Simulation summary

When Sr2LuIrO6 [P21/c, No. 14] is calculated with r2SCAN meta-GGA, the E_form is -2.62 eV atom⁻¹.